Calculated properties

formula & symmetry & system & functional & remark & net magnetic moment of the simulation cell (spin only) [μB] & maximum site-projected spin moment [μB] \\
\hline
β-BeO & - & $\mathrm{V_{Be}}$[0], 32-atom supercell & RPBE+D3 & - & 2 & 0.340 \\
Na2TaNbO6 & R3 & neutral O vacancy (site 2 of 2), 40-atom cell & GGA-PBEsol & doubtful: the moment doesn't fit the electron count, so bands are partly filled on this k-mesh & 1.111 & 0.285 \\